First-principles data

Crystal  Symmetry  Theory  Atomic volume [Å³/atom]
C7H11LaN10O6  I212121  r²SCAN+rVV10  10.4